Calculated properties

## Ga4In2As5Sb (No. 156)
DFT (r2SCAN) results
formation enthalpy: -0.34 eV atom⁻¹

## Al3P2Sb (No. 156)
PET-MAD-S 1.6 (machine-learned potential) results
formation enthalpy: -0.50 eV atom⁻¹

## Ti2PbSrO6 (No. 225)
MACE-MPA-0 (machine-learned potential) results
formation enthalpy: -2.88 eV atom⁻¹

## ordered Si0.375Ge0.625 (No. 8)
PET-OMAD-S (machine-learned potential) results
formation enthalpy: 0.02 eV atom⁻¹

## InSc2Y3N6 (No. 6)
DFT (PBEsol) results
formation enthalpy: -1.57 eV atom⁻¹

## Mg2Li2CO (No. 160)
DFT (PBEsol) results
formation enthalpy: -0.63 eV atom⁻¹

## pyrochlore Hg2Os2O7
MACE-MPA-0 (machine-learned potential) results
formation enthalpy: -0.92 eV atom⁻¹

## spinel Cr4FeCuS8
DFT (PBEsol) results
remark: not the ground state; doubtful: it includes the strain energy of another functional's geometry
formation enthalpy: -0.59 eV atom⁻¹

## Ge2SbScTe5 (No. 156)
vdW-DF-C09 results
formation enthalpy: -0.44 eV atom⁻¹

## InAlPAs (R3m)
DFT (PBE) results
formation enthalpy: -0.36 eV atom⁻¹

## AgNiMn2 (No. 123)
vdW-DF2 results
remark: doubtful: it includes the strain energy of another functional's geometry
formation enthalpy: 0.06 eV atom⁻¹

## WTaCN (No. 123)
DFT (PBEsol) results
formation enthalpy: -0.36 eV atom⁻¹

## SnPbLi2 (No. 123)
vdW-DF-cx results
formation enthalpy: -0.32 eV atom⁻¹

## K6NI3 (No. 225)
optB88-vdW results
remark: doubtful: it includes the strain energy of another functional's geometry
formation enthalpy: -0.94 eV atom⁻¹

## Fe3Ca3Sb4 (No. 43)
DFT (PBE) results
formation enthalpy: -0.27 eV atom⁻¹

## Na2LiGa3S3Se3 (P31m), P31m order with 33% unlike pairs
WC results
remark: doubtful: it includes the strain energy of another functional's geometry
formation enthalpy: -0.81 eV atom⁻¹

## φ-In2Ag (No. 140)
DFT (r2SCAN) results
remark: doubtful: it includes the strain energy of another functional's geometry
formation enthalpy: -0.04 eV atom⁻¹

## Bi2Ca2Ba (No. 164)
DFT (PBEsol) results
formation enthalpy: -0.94 eV atom⁻¹

## NbTaVC3 (No. 164), P-3m1 ordering, 0% unlike pairs
vdW-DF-cx results
remark: doubtful: it includes the strain energy of another functional's geometry
formation enthalpy: -0.61 eV atom⁻¹

## half-Heusler CuCdSb
PET-OMat-S (machine-learned potential) results
formation enthalpy: 0.00 eV atom⁻¹

## Re2InNaO8 (No. 82)
DFT (PBEsol) results
formation enthalpy: -1.65 eV atom⁻¹

## Fe6LuGe3Si3 (No. 187), moments aligned ferromagnetically
DFT (r2SCAN) results
remark: doubtful: it includes the strain energy of another functional's geometry
formation enthalpy: -0.28 eV atom⁻¹

## AlGa2In3P6 (No. 156)
DFT (PBEsol) results
formation enthalpy: -0.29 eV atom⁻¹

## LiFeGe2O6 (C2/c)
PBE+U results
formation enthalpy: -2.07 eV atom⁻¹